Simulation summary

Formula, System, Functional, Remark, Result
Si dangling bond (back-bonded to two Ge and one O) near the HfO₂/SiO₂/Si₀.₇₅Ge₀.₂₅(001) interface with Si₀.₇₅Ge₀.₂₅ strained to Si, "0.4 Å into the Si0.75Ge0.25 from interface 4, the lower (001) face of Si0.75Ge0.25 against SiO2, total charge 0, reaction: Si• + HCl → Si-Cl + H", RPBE, "one path at one site in one model; the released atom ends up bonded, not free; not checked against measurements", activation barrier in the forward direction 0.69 eV
missing O atom near the interface of amorphous SiO₂ with amorphous InGaZnO₄, "2.2 Å into the amorphous InGaZnO4 from interface 2, total charge 0, reaction: the O vacancy + H2 → 2 H on its cations", HSE, one path at one site in one model; not checked against measurements, activation barrier in the forward direction 0.91 eV
missing O atom near the interface of amorphous HfO₂ with amorphous Al₂O₃, "5.5 Å into the amorphous HfO2 from interface 1, total charge +2, reaction: H in the O vacancy + H on a nearby anion → the vacancy + H2", HISS, one path at one site in one model; the reactants have a lower arrangement; not checked against measurements, activation barrier in the forward direction 0.33 eV; ΔE_rxn 0.01 eV
intact Ge–Ge bond close to the GeO₂/Ge(001) interface, "1.1 Å into the Ge from interface 1, total charge 0, reaction: Ge-Ge + H2 → Ge-H + H-Ge", HISS, one path at one site in one model; the reactants have a lower arrangement; not checked against measurements, activation barrier in the forward direction 2.44 eV; ΔE_rxn 0.59 eV
"dangling bond on an N atom bonded to two Si, near Si₃N₄/polar-GaN interfaces", "1.8 Å into the amorphous Si3N4 from interface 2, the N face, (000-1), of GaN against Si3N4, total charge 0, reaction: N-H → bare N + H on a nearby anion", HISS, one path at one site in one model; not checked against measurements, activation barrier in the forward direction 1.49 eV; reverse barrier 1.39 eV; ΔE_rxn 0.10 eV
O vacancy near an interface of the Hf₀.₅Zr₀.₅O₂/SiO₂/Si(001) stack, "0.1 Å into the amorphous SiO2 from interface 2, the first interface of SiO2 with Hf0.5Zr0.5O2, total charge +2, reaction: H in the O vacancy + H on a nearby anion → the vacancy + H2", HISS, "one path at one site in one model; more than one step, with one saddle converged; not checked against measurements", activation barrier in the forward direction 0.43 eV; reverse barrier 1.30 eV
Si3≡Si• dangling bond near the HfO₂/Si(001) interface, "0.6 Å into the Si from interface 1, the upper (001) face of Si against HfO2, total charge +1, reaction: among the atoms of Si-H + H on an anion, a step that breaks Si-H and O-H and forms Si-H and O-H", HSE, one path at one site in one model; a more direct path may be much lower; the reactants have a lower arrangement; this method missed its lab check, activation barrier in the forward direction 1.46 eV
Ga DB backed by three N atoms near the interface of SiO₂ with the polar faces of GaN, "0.7 Å into the GaN from interface 1, the Ga face, (0001), of GaN against SiO2, total charge 0, reaction: Ga• + NH3 → Ga-NH2 + H", r²SCAN+rVV10, "one path at one site in one model; the released atom ends up bonded, not free; not checked against measurements", activation barrier in the forward direction 1.28 eV; reverse barrier 0.06 eV; ΔE_rxn 1.22 eV
an As dangling bond (backed by two Ga) near the interface of Al2O3 on As-terminated GaAs(001), "0.7 Å into the GaAs from interface 1, the upper As-terminated (001) face of GaAs against Al2O3, total charge 0, reaction: among the atoms of As• + HF, a step that breaks As-As, O-Al and F-H and forms As-H, As-As and Al-F", LC-ωPBE, one path at one site in one model; a more direct path may be much lower; an end point may not be fully relaxed; may include a change elsewhere in the stack; not checked against measurements, activation barrier in the forward direction 0.65 eV
a Ga dangling bond (backed by three N) near the interface of Al2O3 on Al0.25Ga0.75N(0001), "0.9 Å into the Al0.25Ga0.75N from interface 1, the Ga face, (0001), of Al0.25Ga0.75N against Al2O3, total charge 0, reaction: Ga-H + H′2 → Ga-H′ + HH′", HISS, one path at one site in one model; not checked against measurements, activation barrier in the forward direction 1.26 eV; reverse barrier 1.61 eV; ΔE_rxn -0.35 eV
missing O atom near the interface of amorphous HfO₂ with amorphous InGa₃Zn₂O₈, "2.6 Å into the amorphous InGa3Zn2O8 from interface 2, total charge 0, reaction: the O vacancy + H2 → 2 H on its cations", HSE, one path at one site in one model; the H2 is bound to the site; not checked against measurements, activation barrier in the forward direction 0.42 eV; reverse barrier 1.20 eV; ΔE_rxn -0.78 eV
near-interface oxygen vacancy at Al₂O₃/4H-SiC(0001), "0.8 Å into the amorphous Al2O3 from interface 1, the Si face, (0001), of 4H-SiC against Al2O3, total charge 0, reaction: the O vacancy + H2 → 2 H on its cations", HSE, one path at one site in one model; not checked against measurements, activation barrier in the forward direction 0.98 eV; reverse barrier 1.49 eV; ΔE_rxn -0.51 eV
dangling-bond center P2O≡In• near the interface between Al₂O₃ and an In-terminated InP(001) substrate, "0.4 Å into the InP from interface 2, the lower cation-terminated (001) face of InP against Al2O3, total charge 0, reaction: In-H → bare In + H in a nearby bond", RPBE, one path at one site in one model; the bonds that change differ from those named; not checked against measurements, activation barrier in the forward direction 1.16 eV
missing O atom near the interface of amorphous ZrO₂ with amorphous SiO₂, "5.6 Å into the amorphous ZrO2 from interface 1, total charge +1, reaction: H in the O vacancy → the vacancy + H on a nearby anion", r²SCAN, one path at one site in one model; not checked against measurements, activation barrier in the forward direction 2.62 eV
an O vacancy near the interface of amorphous HfO2 on amorphous In3GaZn2O8, "5.1 Å into the amorphous HfO2 from interface 1, total charge +1, reaction: H in the O vacancy → the vacancy + H on a nearby anion", HISS, one path at one site in one model; may include a change elsewhere in the stack; not checked against measurements, activation barrier in the forward direction 2.86 eV
"near-interface dangling-bond defect on a Si atom bonded to three O atoms, in SiO₂ on the polar (0001)/(000-1) surfaces of 4H-SiC", "4.6 Å into the amorphous SiO2 from interface 1, the Si face, (0001), of 4H-SiC against SiO2, total charge 0, reaction: Si-H + HF → Si-F + H2", RPBE, one path at one site in one model; not checked against measurements, activation barrier in the forward direction 1.57 eV; reverse barrier 2.47 eV; ΔE_rxn -0.91 eV